First-principles data

* platinum silicide (#129): HSEsol+SOC computed band gap 0.00 eV [measured: PtSi (B31, Pnma): band gap = 0 eV (a metal, no gap)]